Computed values

When Zr4Zn2O (space group C2/m) (element: O, hole: whole) is calculated with r²SCAN, with a whole hole, the position of the first maximum in the first derivative of the full-core-hole O K-edge XAS spectrum is 532.5 eV, the photon energy of the first O K-edge NEXAFS peak (FCH) is 533.2 eV, the full-core-hole (FCH) O 1s photoabsorption cross section at the lowest-energy peak is 1.296 Mb and the O K-edge XANES main peak position with a full core hole is 533.2 eV.
When Mg₂Ge₃O₈ (space group #12) (element: O, hole: whole) is calculated with r²SCAN, with a whole hole, the position of the first maximum in the first derivative of the full-core-hole O K-edge XAS spectrum is 533.5 eV, the photon energy of the first O K-edge NEXAFS peak (FCH) is 534.1 eV, the full-core-hole (FCH) O 1s photoabsorption cross section at the lowest-energy peak is 1.371 Mb and the O K-edge XANES main peak position with a full core hole is 534.1 eV.
When ThTa2O7 (space group C2/m) (element: O, hole: whole) is calculated with r²SCAN, with a whole hole, the position of the first maximum in the first derivative of the full-core-hole O K-edge XAS spectrum is 531.6 eV, the photon energy of the first O K-edge NEXAFS peak (FCH) is 532.3 eV, the full-core-hole (FCH) O 1s photoabsorption cross section at the lowest-energy peak is 0.821 Mb and the O K-edge XANES main peak position with a full core hole is 536.8 eV.